Computed values

We ran HSE06 on the Sc_Hf-Mg_Hf associate in ferroelectric orthorhombic HfO₂ (remark: the host may rearrange around Mg_Hf(0)) and found that its Eb (> 0 is attractive) for Mg_Hf⁰ + Sc_Hf⁻ → (Mg_Hf–Sc_Hf)⁻ is 0.82 eV.